[DFT (r2SCAN)] MgRhPdGa (space group F-43m, no. 216): a = 6.116 Å
[DFT (r2SCAN)] TaMoN (space group P4/nmm, no. 129), La-for-Ta substitution (La_Ta), with 12.5% lanthanum: a = 3.135 Å, lattice constant c = 7.851 Å, ⟨d⟩ from the doped site to its 5 NNs = 2.394 Å, volumetric strain based on volume per atom = 4.263 %
[DFT (r2SCAN)] CaPdAu (space group C2/m, no. 12), Cu-for-Au substitution (Cu_Au), 1 in every 12 substituted: a = 9.539 Å, b-axis lattice constant = 5.486 Å, lattice constant c = 5.549 Å, ⟨d⟩ from the doped site to its 6 NNs = 2.639 Å, volumetric strain based on volume per atom = -0.930 %
[DFT (PBEsol)] La₂Rh₂Bi (space group P4/mbm, no. 127): a = 7.683 Å, lattice constant c = 3.900 Å, crystallographic density D_x = 9.990 g/cm³, average nearest-neighbour interatomic distance = 2.895 Å, smallest interatomic separation = 2.844 Å